1. ScIr$_{2}$B$_{2}$ in #139: r²SCAN magnitude of the Ir quadrupole coupling constant 511 MHz, highest NQR transition frequency for Ir 255 MHz, electric field gradient V$_{zz}$ at B -0.10 ×10²¹ V/m², magnitude of the B quadrupole coupling constant 0.102 MHz, highest NQR transition frequency for B 0.051 MHz
2. Sc4CuAu2Zn in R-3m: r²SCAN magnitude of the Au quadrupole coupling constant 4.17 MHz, highest NQR transition frequency for Au 2.09 MHz
3. CsAu(NH3) in C2/c: r²SCAN magnitude of the Au quadrupole coupling constant 223 MHz, highest NQR transition frequency for Au 119 MHz
4. Rb$_{2}$AuTaS$_{4}$ in #70: r2SCAN+rVV10 magnitude of the Au quadrupole coupling constant 204 MHz, highest NQR transition frequency for Au 103 MHz
5. KHg$_{2}$AlSe$_{4}$ in #23: r2SCAN+rVV10 magnitude of the Hg quadrupole coupling constant 551 MHz, highest NQR transition frequency for Hg 277 MHz
6. NbFeRuIr in #47: r²SCAN magnitude of the Ir quadrupole coupling constant 311 MHz, highest NQR transition frequency for Ir 158 MHz
7. Ni$_{2}$Cu$_{3}$Au$_{2}$ in #12: r²SCAN magnitude of the Au quadrupole coupling constant 39.3 MHz, highest NQR transition frequency for Au 22.6 MHz
8. Sr$_{2}$AuAl$_{4}$Si$_{3}$ in #115: r²SCAN magnitude of the Au quadrupole coupling constant 315 MHz, highest NQR transition frequency for Au 157 MHz
9. Ca2Ir2In in C2/c: r²SCAN magnitude of the Ir quadrupole coupling constant 317 MHz, highest NQR transition frequency for Ir 165 MHz
10. BaHfIr in #129: r²SCAN magnitude of the Hf quadrupole coupling constant 1252 MHz, highest NQR transition frequency for Hf 268 MHz, electric field gradient V$_{zz}$ at Ir 2.43 ×10²¹ V/m², η$_{Q}$(Ir) 0.00, magnitude of the Ir quadrupole coupling constant 47.9 MHz, highest NQR transition frequency for Ir 24.0 MHz
11. RbHg$_{2}$TcBr$_{8}$ in #2: r2SCAN+rVV10 magnitude of the Hg quadrupole coupling constant 181 MHz, highest NQR transition frequency for Hg 99.9 MHz
12. trigonal Os2K3RbO6 in #147: r²SCAN magnitude of the Os quadrupole coupling constant 136 MHz, highest NQR transition frequency for Os 68.2 MHz
13. Fe4NiIr in P21/m: r²SCAN magnitude of the Ir quadrupole coupling constant 54.4 MHz, highest NQR transition frequency for Ir 28.2 MHz
14. CaAuIn in #62: r²SCAN magnitude of the Au quadrupole coupling constant 294 MHz, highest NQR transition frequency for Au 147 MHz
15. Sc$_{2}$IrGe$_{2}$ in #127: r²SCAN magnitude of the Ir quadrupole coupling constant 21.7 MHz, highest NQR transition frequency for Ir 10.8 MHz
16. La$_{2}$TaPt$_{3}$Si$_{4}$ in #115: r²SCAN magnitude of the Ta quadrupole coupling constant 93.2 MHz, highest NQR transition frequency for Ta 20.0 MHz
17. K$_{6}$OCl$_{3}$ in #167: r2SCAN+rVV10 magnitude of the O quadrupole coupling constant 0.232 MHz, highest NQR transition frequency for O 0.070 MHz, electric field gradient V$_{zz}$ at Cl -0.63 ×10²¹ V/m², η$_{Q}$(Cl) 0.16, magnitude of the Cl quadrupole coupling constant 1.24 MHz, highest NQR transition frequency for Cl 0.625 MHz
18. PdAg$_{4}$Au in #12: r²SCAN magnitude of the Au quadrupole coupling constant 112 MHz, highest NQR transition frequency for Au 56.2 MHz
19. Ca$_{2}$IrCu$_{2}$ in #15: r²SCAN magnitude of the Ir quadrupole coupling constant 290 MHz, highest NQR transition frequency for Ir 145 MHz
20. Ca$_{3}$Ir$_{4}$Sn$_{4}$ in #217: r²SCAN magnitude of the Ir quadrupole coupling constant 142 MHz, highest NQR transition frequency for Ir 71.2 MHz
21. MnCoPt$_{6}$ in #123: r²SCAN magnitude of the Mn quadrupole coupling constant 0.423 MHz, highest NQR transition frequency for Mn 0.127 MHz
22. CuAuS$_{4}$ in #11: r²SCAN magnitude of the Au quadrupole coupling constant 330 MHz, highest NQR transition frequency for Au 166 MHz
23. Ag$_{2}$BiSbSe$_{4}$ in #119: r²SCAN magnitude of the Sb quadrupole coupling constant 46.2 MHz, highest NQR transition frequency for Sb 13.9 MHz
24. Ca8MgAu2 in C2/m: r²SCAN magnitude of the Au quadrupole coupling constant 65.1 MHz, highest NQR transition frequency for Au 33.0 MHz